Calculated properties

Compound; Case; Functional; Remark; Lower bound of log10 of the oxidized-Ru-to-SiO2 uptake-rate ratio at 150 °C; Lower bound of log10 of the oxidized-Ru-to-SiO2 uptake-rate ratio at 250 °C; Lower bound of log10 of the oxidized-Ru-to-SiO2 uptake-rate ratio at 350 °C; Upper estimate of the log10 relative uptake rate, surface-oxidized Ru versus SiO2, at 150 °C; Upper estimate of the log10 relative uptake rate, surface-oxidized Ru versus SiO2, at 250 °C; Upper estimate of the log10 relative uptake rate, surface-oxidized Ru versus SiO2, at 350 °C
disordered RuO2 layer on Ru(0001), with 3.8 OH per nm² (a model of ruthenium's native oxide) versus amorphous SiO2 with 4.1 OH per nm²; "initial uptake of HfCl4 after the inhibitor aniline (100 Pa; a full layer wherever it stays), precursor at 10 Pa"; transition-state theory on rev-vdW-DF2//r2SCAN+rVV10 (no better than guessing on published processes); "this method missed its lab check on sticking probabilities; first steps on ideal surfaces, not a film's selectivity; one patch of a glass that a learned potential made; the limits are for a further step that takes 1 s or no time; the slab has a lower form; this approach missed its lab check on selectivity; uptake on oxidised Ru is rough"; -18.5; -15.9; -15.5; -14.3; -12.2; -10.5